With r2SCAN+U, we obtain for MgNiTc2O6 (R3) a mean atomic volume of 10.5 Å³ per atom.
With DFT-PBE, we obtain for NiMnCl4 (Imma, No. 74) a calculated bandgap of 0.53 eV.
With DFT-r2SCAN, we obtain for Mg3Ni4O8 (R-3m, No. 166) a maximum local magnetic moment of 1.65 μ_B, a volume magnetization μ0M of 0.00 T and a magnetic energy difference ΔE = E_other − EFM (lowest-energy other order) of -7 meV per magnetic atom.
With r2SCAN+rVV10, we obtain for HoLuS3 (R32, No. 155) an energy relative to competing phases of 21 meV per atom.
Calculations on K3AlH6 (Fm-3m, No. 225) with DFT-HSE06 yield a calculated bandgap of 4.00 eV.
With DFT-r2SCAN, we obtain for YW2Ga4 (I4/mmm, No. 139) a mean atomic volume of 16.8 Å³ per atom.
Calculations on Li3TeF (Pm-3m, No. 221) with r2SCAN+rVV10 yield a mean atomic volume of 14.6 Å³ per atom.
With r2SCAN+U, we obtain for CoThI5Br (P21) a density of 4.39 g cm⁻³ and an energy relative to competing phases of 18 meV per atom.
With DFT-r2SCAN, we obtain for NaCu3Mg4O12 (Im-3, No. 204) a density of 3.94 g cm⁻³, an energy relative to competing phases of 248 meV per atom and a cohesive energy of 4.02 eV atom⁻¹.
With DFT-r2SCAN, we obtain for antiperovskite Sc3InB (Pm-3m, No. 221) a density of 4.22 g cm⁻³, an energy relative to competing phases of 82 meV per atom, a cohesive energy of 4.62 eV atom⁻¹ and a density of states at the Fermi level of 0.83 per eV per atom.
With DFT-r2SCAN, we obtain for Zr2Nb3N6 (Cm, No. 8) a heat of formation of -1.47 eV atom⁻¹.
With DFT-r2SCAN, we obtain for Sc2Mn3Si (P63/mmc) a maximum local magnetic moment of 3.20 μ_B, a volume magnetization μ0M of 0.34 T, an abs(P(EF)) of 8 % and a magnetic energy difference ΔE = E_other − EFM (lowest-energy other order) of -71 meV per magnetic atom.